Calculated properties

Formula  Symmetry  Functional  Lattice constant a [Å]  Lattice parameter c [Å]  ρ [g/cc]  Mean nearest-neighbor separation [Å]
GaAgNaBO4  I-4, no. 82  DFT (r2SCAN)  4.874  7.366  5.226  1.749